First-principles data

At the MACE-MPA-0 (machine-learned potential) level, TiTaPdAl3 [Amm2, #38] shows a bulk modulus of 158 GPa.
According to DFT-HSE06, SrLaAg2Sb2 [P-3m1, #164] has a bulk modulus of 53 GPa.
At the PET-OMAD-S (machine-learned potential) level, MgCu2SiS2Te2 [C2] shows a bulk modulus of 65 GPa.
According to DFT-PBEsol, Fr2KIBr2 [C2/m, #12] has a bulk modulus of 11 GPa.
According to DFT-PBEsol, Zr4Nb3VW4 [P2/m] has a bulk modulus of 187 GPa.
At the PET-OMAD-S (machine-learned potential) level, BaAl2Te4 [I422, #97] shows a bulk modulus of 24 GPa.
According to DFT-PBEsol, CuAg2C3N3Se3 [Cm] has a bulk modulus of 35 GPa.
At the DFT-PBEsol level, HfGeSe [P4/nmm, #129] shows a bulk modulus of 124 GPa.